Q: What does SevenNet-0+D3(BJ) (machine-learned potential) give for the (11-20) surface of MgBe2P2 (P-3m1) (7.3 Å film)?
A: The surface energy per unit area is 1.27 J m-2.

Q: What does HSE06 give for a (100)-cut slab of Zn2SrAs2 (slab thickness of about 8 Å, surface indexed in the ordered cell)?
A: The computed lowest direct band-gap energy E_dir is 0.432 eV.

Q: What does HSE06 give for neutral antisite Mg on the Sb sublattice (4-fold site) in Ir4MgSr2Sb3 (P-4m2) (supercell of 30 atoms)?
A: The DOS within ~0.4 eV of E_F is 0.331 states/eV per atom.

Q: What does HSE06 give for a neutral Pd-on-Bi antisite in ZrPd6Bi (P4/mmm) (32-atom cell)?
A: The DOS within ~0.4 eV of E_F is 0.270 states/eV per atom.

Task: estimate the PET-OMat-S (machine-learned potential) result for InGa3AlP5 (Cm).
Answer: ΔE_f -0.41 eV atom⁻¹

Q: What does optB86b-vdW give for Si at the S position in 1T-niobium(IV) sulfide (P-3m1) (12.5% Si-doped)?
A: The DOS within ~0.4 eV of E_F is 0.540 states/eV per atom.

Task: estimate the PBEsol result for the (11-20) surface of Sc4Ag2ZnGa (R-3m) (9.5 Å film).
Answer: DOS within ~0.2 eV of E_F 1.087 states/eV per atom

Q: What does optB88-vdW give for the (100) face of RuWV4 (Cmmm) (8.4 Å slab) (remark: doubtful: it includes the strain energy of another functional's geometry)?
A: The surface energy per unit area is 2.97 J m-2.